{"formula": "Pt", "sg": "Fm3̄m", "case": "cleavage along the (100) plane, fracture between adjacent planes of atoms initially 1.97 Å apart", "xc": "DFT (r2SCAN)", "remark": "a lower, probably false magnetic state was set aside", "rigid decohesion energy at an opening of 1.05 Å [J m⁻²]": 2.531, "rigid decohesion energy at an opening of 1.4 Å [J m⁻²]": 3.174, "rigid decohesion energy at an opening of 1.9 Å [J m⁻²]": 3.716, "rigid decohesion energy at an opening of 2.6 Å [J m⁻²]": 4.047, "rigid decohesion energy at an opening of 3.6 Å [J m⁻²]": 4.179, "unrelaxed cleavage energy at full separation [J m⁻²]": 4.209}
{"formula": "amorphous In-Ga-Zn-O (In:Ga:Zn = 4:2:3)", "case": "H atom (neighbours In at 1.78 Å (which has 4 O), Zn at 1.82 Å (4 O); nearest O at 2.38 and 2.56 Å) at interstitial H (charge -1; as H on metal; nearest metals In at 1.8 Å, Zn at 1.8 Å, Ga at 2.8 Å, In at 2.9 Å and Zn at 3.0 Å)", "xc": "HSE06 on r2SCAN geometries", "remark": "such values missed their lab check, which had only other elements; a learned potential made the glass; usually not the lowest form at this charge", "electric quadrupole coupling constant C_Q of the ²H nucleus [MHz]": 0.063, "asymmetry η_Q of the quadrupole coupling tensor": 0.20}
{"formula": "P absorbed interstitially just under the Si-terminated (112) surface of MoSi₂ (tetragonal)", "case": "areal phosphorus concentration 1.2 nm⁻², lowest-energy configuration with the atom 2.15–4.3 Å below the surface", "xc": "rev-vdW-DF2", "remark": "metastable, as a structure with a displaced host atom lies over 1 eV lower", "lowest of three vibrational eigenfrequencies with only the P atom free to move [cm-1]": 288, "middle of the three vibrational frequencies of P (host atoms fixed) [cm-1]": 372, "ν_max(P) (highest of 3 modes, fixed host) [cm-1]": 501}
{"formula": "a 4-atom Mo cluster on β-Si3N4(10-10) with 4.5 NH2 and 4.5 NH per nm²", "case": "unreacted with the surface", "xc": "rev-vdW-DF2", "remark": "the same calculation in r2SCAN+rVV10 missed its lab check; may include a change of the surface itself; rests on an intact structure that is metastable against reacting with the surface", "energy of the heaped or upright form less the flat-lying form [eV]": -0.53}
{"formula": "MIM structure with a monoclinic HfO₂(010) dielectric, TiN(001) electrodes and 3.7 × 10¹⁴ cm⁻² of excess O", "case": "N atom (bonded to 1 N at 1.32 Å and 3 Ti at 1.93 to 2.00 Å; 2.5 Å from the defect's centre; 0.3 Å into the electrode from the electrode's outer plane) at interstitial O (2.3 Å into the electrode from the electrode's outer plane) in a stack", "xc": "r2SCAN ΔSCF", "remark": "atoms' shifts narrowly missed their lab check; one small model of the interface; includes a wider rearrangement of the stack; atoms move off their sites", "N 1s core-level binding energy referenced to E_F and calibrated against one experimental peak [eV]": 397.67, "N 1s CLS vs. the average BE in the defect-free electrode interior [eV]": 0.51}
{"formula": "dissociation of Ru(CO)⁻ into Ru⁻ and CO in the gas phase", "xc": "ωB97M-V//ωB97X-D3(BJ)", "remark": "not checked against measurements; unsure, as CCSD(T) disagrees; an atom's spin-orbit lowering may be too small", "energy change on dissociation at 0 K [eV]": 1.87}
{"formula": "amorphous In-Ga-Zn oxide (In:Ga:Zn = 5:1:3)", "case": "O atom (bonded to 2 In, 1 Ga and 1 Zn; 3.73 Å from the defect) at an O vacancy (charge +2; the missing O was bonded to 3 In; nearest metals In at 2.1 Å, In at 2.4 Å, In at 2.5 Å, Ga at 3.1 Å and Zn at 3.5 Å)", "xc": "LAK on r2SCAN geometries", "remark": "such values missed their lab check; a learned potential made the glass", "NQCC C_Q for ¹⁷O [MHz]": -1.95}
{"formula": "cleavage of the B(CF₃)–CF₃ bond in gas-phase B(CF₃)₂", "xc": "PBE0-D3(BJ)//ωB97X-D3(BJ)", "remark": "not checked against measurements", "bond strength (BDE, 0 K) [eV]": 3.46}